Computed values

r²SCAN+rVV10 run on AuRb3Po (P6_3/m) finished: volume-normalized absorption cross section of a small nanosphere in water (400–700 nm) = 6.9 μm²/μm³, volume-normalized absorption cross section of a small nanosphere in water (700–1350 nm) = 17 μm²/μm³
r2SCAN meta-GGA run on In2Ba (Imma) finished: volume-normalized absorption cross section of a small nanosphere in water (400–700 nm) = 12 μm²/μm³, volume-normalized absorption cross section of a small nanosphere in water (700–1350 nm) = 3.5 μm²/μm³
r2SCAN meta-GGA run on Ti3PtN (Imma) finished: volume-normalized absorption cross section of a small nanosphere in water (400–700 nm) = 13 μm²/μm³, volume-normalized absorption cross section of a small nanosphere in water (700–1350 nm) = 4.9 μm²/μm³
r2SCAN meta-GGA run on Ba2AuSn (P4/mmm) finished: volume-normalized absorption cross section of a small nanosphere in water (400–700 nm) = 27 μm²/μm³, volume-normalized absorption cross section of a small nanosphere in water (700–1350 nm) = 8.6 μm²/μm³
r2SCAN meta-GGA run on CuZr4Hf (P4/mmm) finished: volume-normalized absorption cross section of a small nanosphere in water (400–700 nm) = 17 μm²/μm³, volume-normalized absorption cross section of a small nanosphere in water (700–1350 nm) = 4.2 μm²/μm³
r²SCAN+rVV10 run on La6SbAs3P2 (C2/m) finished: volume-normalized absorption cross section of a small nanosphere in water (400–700 nm) = 10 μm²/μm³, volume-normalized absorption cross section of a small nanosphere in water (700–1350 nm) = 4.8 μm²/μm³
r2SCAN meta-GGA run on CaAu3InAl (C2/c) finished: volume-normalized absorption cross section of a small nanosphere in water (400–700 nm) = 15 μm²/μm³, volume-normalized absorption cross section of a small nanosphere in water (700–1350 nm) = 3.3 μm²/μm³
r2SCAN meta-GGA run on Al2In3Sr3 (C2/m) finished: volume-normalized absorption cross section of a small nanosphere in water (400–700 nm) = 21 μm²/μm³, volume-normalized absorption cross section of a small nanosphere in water (700–1350 nm) = 6.4 μm²/μm³
r2SCAN meta-GGA run on Zn3MgCa3 (P2_1/m) finished: volume-normalized absorption cross section of a small nanosphere in water (400–700 nm) = 42 μm²/μm³, volume-normalized absorption cross section of a small nanosphere in water (700–1350 nm) = 4.5 μm²/μm³
r2SCAN meta-GGA run on Sr2Li2Ge3 (Cmcm) finished: volume-normalized absorption cross section of a small nanosphere in water (400–700 nm) = 12 μm²/μm³, volume-normalized absorption cross section of a small nanosphere in water (700–1350 nm) = 11 μm²/μm³
r²SCAN+rVV10 run on Bi (Cmcm) finished: volume-normalized absorption cross section of a small nanosphere in water (400–700 nm) = 8.3 μm²/μm³, volume-normalized absorption cross section of a small nanosphere in water (700–1350 nm) = 1.9 μm²/μm³
r2SCAN meta-GGA run on Rh3La (R-3m) finished: volume-normalized absorption cross section of a small nanosphere in water (400–700 nm) = 13 μm²/μm³, volume-normalized absorption cross section of a small nanosphere in water (700–1350 nm) = 3.3 μm²/μm³
r2SCAN meta-GGA run on Al3Ir2NiHf2Sc (Amm2) finished: volume-normalized absorption cross section of a small nanosphere in water (400–700 nm) = 13 μm²/μm³, volume-normalized absorption cross section of a small nanosphere in water (700–1350 nm) = 5.0 μm²/μm³
r2SCAN meta-GGA run on SnAu3Ba2 (Imm2) finished: volume-normalized absorption cross section of a small nanosphere in water (400–700 nm) = 26 μm²/μm³, volume-normalized absorption cross section of a small nanosphere in water (700–1350 nm) = 8.7 μm²/μm³
r²SCAN+rVV10 run on SiSe2F5 (C2/m) finished: volume-normalized absorption cross section of a small nanosphere in water (400–700 nm) = 1.6 μm²/μm³, volume-normalized absorption cross section of a small nanosphere in water (700–1350 nm) = 6.9 μm²/μm³
r2SCAN meta-GGA run on In2Au8Y (C2/m) finished: volume-normalized absorption cross section of a small nanosphere in water (400–700 nm) = 19 μm²/μm³, volume-normalized absorption cross section of a small nanosphere in water (700–1350 nm) = 2.8 μm²/μm³
r2SCAN meta-GGA run on InZn2Au2Ba (P-3m1) finished: volume-normalized absorption cross section of a small nanosphere in water (400–700 nm) = 14 μm²/μm³, volume-normalized absorption cross section of a small nanosphere in water (700–1350 nm) = 3.3 μm²/μm³
r2SCAN meta-GGA run on HfZrCu4Al2 (P-6m2) finished: volume-normalized absorption cross section of a small nanosphere in water (400–700 nm) = 13 μm²/μm³, volume-normalized absorption cross section of a small nanosphere in water (700–1350 nm) = 4.9 μm²/μm³
r2SCAN meta-GGA run on ScPd4Cu (C2/m) finished: volume-normalized absorption cross section of a small nanosphere in water (400–700 nm) = 14 μm²/μm³, volume-normalized absorption cross section of a small nanosphere in water (700–1350 nm) = 5.2 μm²/μm³
r2SCAN meta-GGA run on Ca2Ru2Al (Immm) finished: volume-normalized absorption cross section of a small nanosphere in water (400–700 nm) = 16 μm²/μm³, volume-normalized absorption cross section of a small nanosphere in water (700–1350 nm) = 4.8 μm²/μm³
r2SCAN meta-GGA run on Nb3HfSc2N6 (C2/m) finished: volume-normalized absorption cross section of a small nanosphere in water (400–700 nm) = 34 μm²/μm³, volume-normalized absorption cross section of a small nanosphere in water (700–1350 nm) = 3.3 μm²/μm³
r2SCAN meta-GGA run on Pd5FeMn2 (I4/mmm) finished: volume-normalized absorption cross section of a small nanosphere in water (400–700 nm) = 12 μm²/μm³, volume-normalized absorption cross section of a small nanosphere in water (700–1350 nm) = 4.5 μm²/μm³
r2SCAN meta-GGA run on CuRuLa2 (Amm2) finished: volume-normalized absorption cross section of a small nanosphere in water (400–700 nm) = 14 μm²/μm³, volume-normalized absorption cross section of a small nanosphere in water (700–1350 nm) = 3.8 μm²/μm³
r2SCAN meta-GGA run on Ga9ZrSc2 (P4/mmm) finished: volume-normalized absorption cross section of a small nanosphere in water (400–700 nm) = 10 μm²/μm³, volume-normalized absorption cross section of a small nanosphere in water (700–1350 nm) = 4.6 μm²/μm³
r2SCAN meta-GGA run on Zn16NiY2 (R3m) finished: volume-normalized absorption cross section of a small nanosphere in water (400–700 nm) = 12 μm²/μm³, volume-normalized absorption cross section of a small nanosphere in water (700–1350 nm) = 4.7 μm²/μm³
r2SCAN meta-GGA run on Ni2MgPr2 (P4/mbm) finished: volume-normalized absorption cross section of a small nanosphere in water (400–700 nm) = 16 μm²/μm³, volume-normalized absorption cross section of a small nanosphere in water (700–1350 nm) = 4.5 μm²/μm³
r2SCAN meta-GGA run on HfPt12In3 (P4/mmm) finished: volume-normalized absorption cross section of a small nanosphere in water (400–700 nm) = 11 μm²/μm³, volume-normalized absorption cross section of a small nanosphere in water (700–1350 nm) = 3.5 μm²/μm³
r2SCAN meta-GGA run on ScCo2Sn (Fm-3m) finished: volume-normalized absorption cross section of a small nanosphere in water (400–700 nm) = 13 μm²/μm³, volume-normalized absorption cross section of a small nanosphere in water (700–1350 nm) = 6.3 μm²/μm³
r2SCAN meta-GGA run on InAg3Ca4 (Pmm2) finished: volume-normalized absorption cross section of a small nanosphere in water (400–700 nm) = 42 μm²/μm³, volume-normalized absorption cross section of a small nanosphere in water (700–1350 nm) = 5.3 μm²/μm³
r2SCAN meta-GGA run on Sn2RhY (Cmcm) finished: volume-normalized absorption cross section of a small nanosphere in water (400–700 nm) = 14 μm²/μm³, volume-normalized absorption cross section of a small nanosphere in water (700–1350 nm) = 5.3 μm²/μm³
r2SCAN meta-GGA run on Hf5Ga3 (P63/mcm) finished: volume-normalized absorption cross section of a small nanosphere in water (400–700 nm) = 16 μm²/μm³, volume-normalized absorption cross section of a small nanosphere in water (700–1350 nm) = 4.2 μm²/μm³
r2SCAN meta-GGA run on Cu4Au4Ge (I4/mmm) finished: volume-normalized absorption cross section of a small nanosphere in water (400–700 nm) = 22 μm²/μm³, volume-normalized absorption cross section of a small nanosphere in water (700–1350 nm) = 2.3 μm²/μm³